Calculated properties

At the PET-OMat-S (machine-learned potential) level, Ti₄CoIr₃ (Cmmm) shows an energy of mixing from TiIr and TiCo in the P4/mmm structure of 0.274 meV/atom.